CoIrLu$_2$ [#123] (external pressure of 5 GPa) was studied in r2SCAN, where its a-axis lattice constant equals 4.639 Å, its lattice parameter c equals 3.277 Å, its density ρ equals 14.15 g cm⁻³, its average nearest-neighbor distance ⟨d$_{NN}$⟩ equals 2.840 Å, its minimum first-shell distance around Co equals 2.840 Å and its longest center-to-vertex distance in the Co coordination polyhedron equals 2.840 Å.